Computed values

When AlGaSnI$_6$ (R3) (uniaxial ε_[1-100] = +1%, ε$_⊥$ = 0) is calculated with rVV10, the minimum optical phonon frequency ω$_{min}$ at the Γ point (imaginary modes negative) is 25.89 cm⁻¹.
We ran DFT-PBEsol on RuRh$_4$Ga$_5$ (P4/mmm) (with the lattice vectors of RuRh$_4$Al$_5$) (remark: without LO-TO splitting) and found that its highest Γ-point phonon frequency is 261 cm⁻¹.
We ran DFT-r2SCAN on SrCa$_2$Mg$_6$Sb$_6$ (P-31m) and found that its mean phonon thermal conductivity κ$_{ph}$ at a temperature of 300 K is 4.746 W/m-K, its lattice thermal conductivity perpendicular to the c axis at 300 K is 4.925 W/m-K, its lattice thermal conductivity κ$_L$ along c at 300 K is 4.388 W/m-K and its directionally averaged lattice thermal conductivity at 300 K without isotope scattering is 4.799 W/m-K.
We ran LAK on Hf$_3$TiRh$_2$ (P4mm) and found that its D(E) averaged from about 0.4 eV below to about 0.4 eV above E$_F$ is 0.661 states/eV per atom.